* scheelite-type CrSrO4: HSE theoretical E_g^dir 3.93 eV